Simulation summary

formula & symmetry & method & remark & energy of mixing from AlGaO3 and GdAlO3 in the C2/m structure [meV/atom] \\
\hline
GdAl$_2$GaO$_6$ & No. 8 & DFT-PBEsol & doubtful: the cell and its end members may not have kept one structure & 92.23 \\